DFT results

Q: What does DFT (LDA) give for Ti3Ni2Si4 (C2/m)?
A: The electronic DOS in a window of about ±0.2 eV centered on the Fermi energy is 0.506 states/eV per atom.

Task: estimate the hybrid DFT (HSE06) result for the PbSn₂S₂Se (001) surface (#36) (8.8 Å thick film).
Answer: calculated bandgap energy 1.41 eV

Task: estimate the DFT (r2SCAN) result for BaSr₂Cu₃As₃ (barium strontium copper arsenide) (#155).
Answer: mean atomic volume 23.4 Å^3/atom

Task: estimate the DFT (r2SCAN) result for VRuCoNi (Pmmm) (remark: doubtful).
Answer: electronic DOS in a window of about ±0.4 eV centered on the Fermi energy 0.664 states/eV per atom, spin polarisation near the Fermi level -32.10 % and largest atomic spin magnetic moment 1.622 μB

Task: estimate the DFT (r2SCAN) result for the intermetallic Ti₂NbPd₈ (001) surface (#12) (12.0 Å thick film).
Answer: electronic DOS in a window of about ±0.2 eV centered on the Fermi energy 0.575 states/eV per atom

Task: estimate the MACE-MPA-0 (machine-learned potential) result for the point defect Mo_Ti in Ti₂AlC MAX phase (#194) (1 in every 16 substituted).
Answer: energy of substitution 0.67 eV

Q: What does PET-OMAD-S+D3(BJ) (machine-learned potential) give for the (110) surface of LiZrPtGa (F-43m) (11.1 Å film)?
A: The surface energy per unit area is 2.38 J/m^2.

Task: estimate the DFT (PBEsol) result for the (11-20) surface of Hg2ZnTe3 (P3m1) (4.5 Å film).
Answer: IP 5.14 eV

Q: What does hybrid DFT (HSE06) give for the (112̄0) facet of Hf₃ZrN₃ (hafnium zirconium nitride) (#160) (6.4 Å thick film)?
A: The electronic DOS in a window of about ±0.2 eV centered on the Fermi energy is 0.436 states/eV per atom.

Q: What does GW (G0W0@r2SCAN) give for the point defect O_F in Na₂TiF₆ (sodium titanium fluoride) (#162) (1 in every 18 substituted)?
A: The calculated largest gap near E_F is 5.147 eV and the calculated E_LUMO − E_HOMO is 5.147 eV.

Q: What does TASK give for the point defect Ba_La in CsRbLa₂O₄ (cesium rubidium lanthanum oxide) (#187) (1 in every 8 substituted)?
A: The net spin magnetisation per cell is 1.032 μB and the largest atomic spin magnetic moment is 0.139 μB.

Q: What does hybrid DFT (HSE06) give for the (001) facet of ScBiO₃ (scandium bismuth oxide) (#14) (7.5 Å thick film)?
A: The surface energy per unit area is 0.36 J/m^2.

Q: What does DFT (PBEsol) give for the (11-20) surface of NaTl2CrCl6 (P-3m1) (6.9 Å film)?
A: The electron affinity (EA) is 4.27 eV.

Q: What does SOGGA give for the neutral point defect V_Sc (14-fold site) in Sc₃Ru₄Si (scandium ruthenium silicide) (#123) (32 atoms per supercell)?
A: The electronic DOS in a window of about ±0.4 eV centered on the Fermi energy is 0.873 states/eV per atom.

Task: estimate the hybrid DFT (HSE06) result for the intermetallic BaPdIn (010) surface (#12) (4.7 Å thick film) (remark: doubtful: it includes the strain energy of another functional's geometry).
Answer: surface energy per unit area 0.72 J/m^2

Task: estimate the DFT (r2SCAN) result for the (100) facet of RbAgI₂ (rubidium silver iodide) (#119) (6.7 Å thick film) (remark: doubtful: the cell's symmetry or starting geometry may have kept it from a lower structure).
Answer: electron affinity (EA) 2.11 eV

Task: estimate the SCAN+rVV10 result for the point defect Te_Ni in Ni₂SiO₄ spinel (1 in every 8 substituted) (remark: doubtful: it includes the strain energy of another functional's geometry).
Answer: energy of substitution 5.47 eV

Q: What does DFT (r2SCAN) give for Ni substituting for Cu (site 4 of 4) in Co2PtCu4Al3 (P3m1) (1 in 12)?
A: The electronic DOS in a window of about ±0.4 eV centered on the Fermi energy is 0.489 states/eV per atom, the spin polarisation near the Fermi level is -27.11 %, the net spin magnetisation per cell is 10.44 μB and the largest atomic spin magnetic moment is 1.836 μB.

Q: What does DFT (r2SCAN) give for the point defect S_O in Hf₆O (hafnium oxide) (#12) (1 in every 4 substituted)?
A: The electronic DOS in a window of about ±0.4 eV centered on the Fermi energy is 0.575 states/eV per atom.

Task: estimate the hybrid DFT (HSE06) result for intermetallic Lu₃NiPd₂Pb₃ (#174).
Answer: electronic DOS in a window of about ±0.4 eV centered on the Fermi energy 0.332 states/eV per atom and mixing enthalpy with respect to P6̄2m LuNiPb and P6̄2m LuPdPb 16.92 meV atom⁻¹

Task: estimate the DFT (PBEsol) result for the YNi₂B₂C (100) surface (#139) (3.5 Å thick film).
Answer: workfunction 4.40 eV

Q: What does DFT (PBEsol) give for the neutral point defect V_Al in intermetallic LaZn₂Al₂ (#139) (25-atom supercell, elemental reference states)?
A: The energy of formation is 2.03 eV.

Task: estimate the SCAN+rVV10 result for the (100) surface of arsenopyrite-type RhP2 (P21/c) (15.8 Å film) (remark: doubtful: it includes the strain energy of another functional's geometry).
Answer: surface energy per unit area 1.41 J/m^2

Task: estimate the rev-vdW-DF2 result for the neutral point defect V_Te (site 3 of 3) in ordered Mg₀.₂₅Hg₀.₇₅Te (#31) (32 atoms per supercell).
Answer: calculated largest gap near E_F 0.492 eV and calculated E_LUMO − E_HOMO 0.492 eV

Q: What does r2SCAN+D3(BJ) give for the intermetallic Ca₂Cu₂Ga (010) surface (#15) (11.1 Å thick film)?
A: The surface energy per unit area is 1.15 J/m^2.

Q: What does MACE-MPA-0 (machine-learned potential) give for intermetallic PdAu₇ (#225)?
A: The Hill-averaged shear modulus G_H is 26.19 GPa, the Young's modulus (Voigt–Reuss–Hill average) is 73.95 GPa, the elastic constant C11 is 161.3 GPa, the elastic constant C12 is 129.2 GPa, the elastic constant C44 is 36.35 GPa and the Poisson's ratio (Hill) is 0.412.

Task: estimate the DFT (r2SCAN) result for a (0001)-cut slab of AcAt₃ (ca. 12 Å thick, outermost astatine exchanged for bromine).
Answer: IP 5.50 eV

Task: estimate the vdW-DF result for Li3Tl (Fm-3m).
Answer: electronic DOS in a window of about ±0.4 eV centered on the Fermi energy 0.394 states/eV per atom

Task: estimate the hybrid DFT (HSE06) result for LaLuO₂Te (#107).
Answer: elastic constant C44 5.34 GPa and Poisson's ratio (Hill) 0.359

Task: estimate the DFT (r2SCAN) result for the (001) facet of KGaSe₂ (potassium gallium selenide) (#15) (21.4 Å thick film).
Answer: IP 5.59 eV

Task: estimate the DFT (PBEsol) result for intermetallic Nb₉Pd₂₅Au₂ (#8) (pair in the close arrangement) (remark: doubtful: the reference from which the result counts may be unsound).
Answer: E(pair) − E(isolated defects) 0.085 eV

Q: What does hybrid DFT (HSE06) give for the (001) facet of NaVF₄ (sodium vanadium fluoride) (#14) (3.7 Å thick film)?
A: The largest atomic spin magnetic moment is 1.587 μB.